## Ru (P6₃/mmc, no. 194), step along [1-210] (that of faces tilted towards (10-10)) on the (10-11) surface, unreconstructed, terrace ending in a close pair of planes, one layer high, from the vicinal (40-43) surface with terraces 18.2 Å wide, lowest-energy edge termination in PBEsol, whose least coordinated atom is Ru with 8 neighbours
RPBE on rescaled PBEsol geometries results
remark: such dipoles came out smaller than the few measured ones
step dipole per period along the edge (positive values lower the work function): 0.053 D

## a single Ir adatom at an A step (with a square microfacet), with In in every second site of its edge, of Ir(111)
transition-state theory on PBEsol with r2SCAN+rVV10's prefactor results
remark: the same calculation in r2SCAN+rVV10 missed its lab check on barriers; the adatom is metastable, as it's lower once it enters or rearranges the surface; the added element's arrangement is assumed
hopping rate per path along the step edge, at its foot, at 25 °C: 1.4e-09 s⁻¹
hopping rate per path along the step edge, at its foot, at 100 °C: 2.9e-05 s⁻¹
hopping rate per path along the step edge, at its foot, at 250 °C: 2.3 s⁻¹
hopping rate per path along the step edge, at its foot, at 400 °C: 1200 s⁻¹

## amorphous In-Ga-Zn oxide (In:Ga:Zn = 10:1:1), O atom (bonded to 2 In and 2 Zn; 3.74 Å from the defect) at an O vacancy holding one H (charge +1; as H on metal; the missing O was bonded to 2 In, 1 Ga and 1 Zn; nearest metals In at 2.1 Å, Zn at 2.2 Å, In at 2.2 Å, Ga at 2.4 Å and In at 3.6 Å)
r2SCAN results
remark: such values missed their lab check; a learned potential made the glass
¹⁷O QCC (C_Q): 2.82 MHz
quadrupolar asymmetry parameter ηQ: 0.57

## W (110), bare, reaction [C4H7O]* + Hf(NEtMe)4 → NEtMe* + [C4H7O]Hf(NEtMe)3* (Hf(NEtMe)4 = tetrakis(ethylmethylamido)hafnium) at a full inhibitor layer of butanal (bound by butanal → C4H7O* + ½ H2; 4.0 per nm²), 1.48 nm² cell, gas at 10 Pa
transition-state theory on rev-vdW-DF2//r2SCAN+rVV10 results
remark: not checked against measurements; from a constrained structure, not a true saddle; the top may be a constrained point on the way into the layer; with estimated vibrations
log k (base 10, k in s⁻¹) for the surface reaction from the adsorbed state at 250 °C: -28.9